Calculated properties

PBEsol gives Ag2AsF5O (space group #44) an average electron effective mass of 0.53 m0.